First-principles data

G0W0@r²SCAN (with r²SCAN's spin-orbit coupling added) gives elpasolite Cs2NaYBr6 (Fm-3m) a calculated Eg^dir (G0W0+SOC) of 7.05 eV and a calculated energy of the minimum direct gap above Eg in G₀W₀ with SO coupling of 0.00 eV. DFT (PBE) predicts that InGd2 (P63/mmc, no. 194) has a magnetic moment of 5.0 μB per atom. r²SCAN+rVV10 predicts that TaOF3 (I-4, no. 82) has a calculated density of 6.50 g/cc, an energy relative to the most stable decomposition products of 50 meV per atom and a crystal binding energy relative to isolated atoms of 6.16 eV/atom. HSE06 hybrid DFT gives VAgO3 (C2/c, no. 15) a calculated energy gap of 1.9 eV.